DFT results

We ran PBEsol + Boltzmann transport on MgAu₂Ga (P6₃/mmc, no. 194) (remark: the same calculation in r2SCAN missed its lab check) and found that its phonon-limited resistivity at 295 K (along a) is 6.39 μΩ cm, its phonon-limited resistivity at 295 K (along c) is 18.8 μΩ cm and its phonon-limited resistivity at 295 K (averaged over directions) is 8.19 μΩ cm.

We ran r2SCAN + spin-orbit coupling + Boltzmann transport on L12 Al₃Lu (Pm3̄m, no. 221) (remark: the same calculation in r2SCAN missed its lab check) and found that its phonon-limited resistivity at 295 K is 6.94 μΩ cm, its phonon-limited resistivity at 373 K is 9.12 μΩ cm and its phonon-limited resistivity at 673 K is 17.3 μΩ cm.

We ran PBEsol + Boltzmann transport on Ta2N (P-3m1) (remark: the same calculation in r2SCAN missed its lab check) and found that its phonon-limited resistivity at 295 K (along a) is 17.0 μΩ cm, its phonon-limited resistivity at 295 K (along c) is 10.7 μΩ cm and its phonon-limited resistivity at 295 K (averaged over directions) is 14.2 μΩ cm.

We ran PBEsol + Boltzmann transport on D022 NbPd₃ (I4/mmm, no. 139) (remark: the same calculation in r2SCAN missed its lab check) and found that its phonon-limited resistivity at 295 K (along a) is 10.7 μΩ cm, its phonon-limited resistivity at 295 K (along c) is 18.0 μΩ cm and its phonon-limited resistivity at 295 K (averaged over directions) is 12.4 μΩ cm.